C₆H₆_ads on platinum (111) was studied in rev-vdW-DF2 (remark: this method missed its lab check), where its adsorption energy ΔE_ads (exothermic negative) equals -2.06 eV and its formation energy ΔEf with respect to gaseous CH₄ and H₂ equals 4.31 eV. Si2H6 adsorbed on Ni/Si-terminated NiSi(111) precovered with 1.9 (EtCp) per nm² (1.54 nm² cell) was studied in rev-vdW-DF2 (remark: this method missed its lab check on clean surfaces), where its adsorption energy ΔE_ads (exothermic negative) equals -0.46 eV.